Simulation summary

[DFT (r2SCAN)] BeSe (F-43m), intrinsic-type stacking fault on the (111) plane, repeated every 51 Å (remark: not checked against measurements): calculated band gap without the fault = 3.126 eV
[harmonic transition-state theory on optB88-vdW//rev-vdW-DF2] reaction Ru(chd)(CO)3* → Ru(chd)(CO)2* + CO* on Ru(10-15), chd: 1,3-cyclohexadiene (remark: the same calculation in rev-vdW-DF2 missed its lab check on barriers; it probably has a faster way to split): log10 of the forward rate constant in s⁻¹ (200 °C) = 12.3, log10 of the forward rate constant in s⁻¹ (300 °C) = 12.5, log10 of the forward rate constant in s⁻¹ (400 °C) = 12.6, log10 of the backward rate constant in s⁻¹ (300 °C, per site at unit coverages) = -4.7, log10 of the reaction probability per collision from the gas (300 °C) = 0.0
[DFT (r2SCAN)] 4H-SiC (P63mc), O on C's site next to O on C's site, 4H polytype, charge 0, on the C site with 4 Si at 1.88 to 1.90 Å: Bader charge of C (one atom 3.9 Å from the defect's centre) = -2.72 e, Bader charge of C (one atom 4.0 Å from the defect's centre) = -2.73 e, Bader charge of C (one atom 4.2 Å from the defect's centre) = -2.74 e, Bader charge of C (one atom 4.7 Å from the defect's centre) = -2.74 e
[transition-state theory on HSE06-D3(BJ)//r2SCAN+rVV10] a-SiO2 with a surface OH coverage of 4.1 per nm², reaction Mo(MeCp)(CO)2(NO) → Mo(MeCp)(CO)(NO)* + CO (Mo(MeCp)(CO)2(NO) = dicarbonyl(methylcyclopentadienyl)(nitrosyl)molybdenum), 1.45 nm² cell, gas at 10 Pa (remark: r2SCAN+rVV10 missed its lab check on sticking probabilities; a lower path may exist; one patch of a glass that a learned potential made; the slab has a lower form; with estimated vibrations): log10 of the rate constant of the reaction from the adsorbed state in s⁻¹ (250 °C) = -6.6
[HSE06 on r2SCAN geometries] amorphous In-Ga-Zn-O (In:Ga:Zn = 3:1:1), O atom (bonded to 3 In and 1 Zn; 2.96 Å from the defect) at an O vacancy (charge +2; the missing O was bonded to 2 In and 1 Zn; nearest metals In at 2.6 Å, In at 2.6 Å, Zn at 2.9 Å, Ga at 3.1 Å and In at 3.5 Å) (remark: such values missed their lab check; a learned potential made the glass; includes a lasting rearrangement of the glass): quadrupole coupling C_Q of ¹⁷O = -3.21 MHz
[scalar-relativistic r2SCAN] isolated neutral Nb–In diatomic system, lowest electronic state found: highest occupied orbital energy (0.35 Å apart) = -4.71 eV, highest occupied orbital energy (0.4 Å apart) = -3.54 eV, highest occupied orbital energy (0.45 Å apart) = -3.77 eV, highest occupied orbital energy (0.5 Å apart) = -4.94 eV, highest occupied orbital energy (0.6 Å apart) = -3.73 eV, highest occupied orbital energy (0.7 Å apart) = -3.80 eV
[LAK on r2SCAN geometries] amorphous InGaZnO4 (a-InGaZnO4), O atom (bonded to 2 In and 1 Ga; 2.46 Å from the defect) at interstitial H (charge +1; as a hydroxyl; nearest metals Zn at 2.4 Å, Ga at 2.5 Å, In at 2.8 Å, In at 2.9 Å and Zn at 2.9 Å) (remark: such values missed their lab check; a learned potential made the glass; includes a lasting rearrangement of the glass; the sign means little, as η is near 1): quadrupole coupling C_Q of ¹⁷O = -4.84 MHz
[r2SCAN on r2SCAN+rVV10 geometries] amorphous HfO2 surface at a coverage of 6.7 OH per nm², surface O atom (bonded to 2 H and Hf; donating an H bond to O; 1.0 Å below the adsorbate-free surface's top heavy atom) beside reacted HF (split into F (on Hf) and H (on O)), coverage 0.84 per nm² (remark: one small patch, and a learned potential made the glass; other products may be lower): Bader charge of O (ground state) = -1.28 e, Bader charge of O (with the core hole, counting its charge) = -0.96 e
[HSE06 ΔSCF] bilayer of a-ZrO2 on top of a-Al2O3, O atom (bonded to 1 Al at 1.88 Å and 2 Zr at 2.05 to 2.14 Å; 2.8 Å from the defect's centre; 1.7 Å into the amorphous ZrO2 from the interface) at an O vacancy (charge +2; 3.1 Å into the amorphous ZrO2 from the interface) in a stack (remark: atoms' shifts narrowly missed their lab check; one small model of the interface; includes a wider rearrangement of the stack): core-level O 1s binding-energy shift (relative to the same atom without the defect) = 0.82 eV
[PBEsol on HSE06 geometries] zinc-blende SiGe (F-43m), Cu interstitial (Cu_i), an ordered alloy, charge 0, spin 1/2, about Td symmetry, nucleus: Cu with 4 Si at 2.45 Å and 6 Ge at 2.80 to 2.81 Å, part of the defect and with the most spin (remark: not checked against measurements; probably depends on the cell's size): quadrupole coupling eQVzz/h of ⁶³Cu = 0.00 MHz
[RPBE//rev-vdW-DF2] O-precovered Rh(211) (5.6 O per nm²) with adsorbed CC(O)CHC(C)O, 1.07 nm² cell (remark: the same calculation in rev-vdW-DF2 missed its lab check on clean surfaces; the layer rearranges into a higher form than its reference, and a lower one may exist; the search may have missed a lower arrangement of the layer): formation energy (against CH4(g), H2O(g) and H2(g)) = 9.59 eV, change in adsorption energy from the clean surface (positive if weaker) = 1.40 eV
[PBEsol + Landauer transport] Zn segregated to the Σ11 (113)[1-10] symmetric tilt GB in face-centred cubic Cu, substituting for Cu, 1.18 solute atoms per nm² (remark: the same calculation in r2SCAN missed its lab check on pure metals' clean boundaries; may not be converged): specific resistance added to the clean boundary's = 0.0006 fΩ m², specific resistance = 0.0657 fΩ m², mean electron reflection probability = 6.95 %, Landauer conductance per area = 1.058 ×10¹⁵ S/m²